With DFT (r2SCAN), we obtain for antiperovskite Co3SnC (No. 221) ((001)-plane biaxial strain: -2.4%) a net spin moment of 0.56 μB/atom.